| compound | symmetry | method | calculated largest energy gap near the Fermi level [eV] | calculated energy of the lowest unoccupied state relative to the highest occupied state [eV] |
|---|---|---|---|---|
| ThNAt | P4/nmm | r²SCAN+rVV10 | 2.921 | 2.921 |